Simulation summary

Ca₄Mg₂CoRh₃ (C2) | GGA-PBEsol | K_0: 63 GPa
Pt3Ni2Au (P4/mmm), (110) surface, 5.8 Å film | PBEsol+DMFT | largest long-lived d-shell local moment in the paramagnetic state: 0.555 μB | maximum instantaneous local moment of a d shell: 1.078 μB | mass enhancement factor: 1.832
ZrNiSi (001) (I4/mmm), 12.9 Å film | GGA-PBEsol | density of states within about 0.2 eV of the Fermi energy: 0.658 states/eV per atom
Pt₇Ni (Fm3̄m), point defect Co_Ni, 1 in 4 | GGA-PBEsol (remark: doubtful) | total spin magnetic moment of the cell: 9.185 μB
RbAgAu2Se2 (C2/m) | vdW-DF (remark: doubtful: it relaxed to a cell whose proportions differ from the given one's by over 8%) | harmonic average of the effective mass of holes over crystal directions: 0.566 m_0 | Hill shear modulus: 8.76 GPa | aggregate Young's modulus Y (VRH): 22.55 GPa | max. Γ phonon freq. (computed cell): 232.7 cm⁻¹ | RbAg₃Se₂–RbAu₃Se₂ mixing energy (P3̄m1 endmembers as reference): -17.00 meV per atom | VRH Poisson's ratio: 0.288
ZnBi₂F₈ (C2/m), point defect Cl_F (next to 1 Bi and 1 Zn), 1 in 32 | revM06 | calculated widest gap in the density of states around E_F: 7.869 eV | calculated occupied-unoccupied gap: 7.869 eV
La₄Pt₃Zn (Pmm2), neutral point defect V_Pt (site 3 of 3), 32-atom cell, from the pure elements | GGA-PBEsol | ΔE_f: 2.70 eV
KZn4Bi3 (R-3m) | HSE06 hybrid DFT | density of states within about 0.4 eV of the Fermi energy: 0.120 states/eV per atom
GdPd₂Si (100) (Pnma), 11.0 Å film | HSE06 hybrid DFT | net magnetic moment μ: 1.84 μB per atom
LiSrBi (Pnma) | HSE06 hybrid DFT | cell parameter a: 8.180 angstrom | cell parameter along the b axis: 4.907 angstrom | cell length c: 8.631 angstrom | ρ_calc: 5.820 g/cm³ | avg. NN distance r_NN: 3.058 angstrom | shortest interatomic distance d_min: 2.904 angstrom
CrTiSiN (R3m) | GGA-PBEsol | net magnetic moment μ: 0.16 μB per atom
La2Sc2HfZrPt4 (C222) | r2SCAN meta-GGA | formation energy per atom: -1.06 eV per atom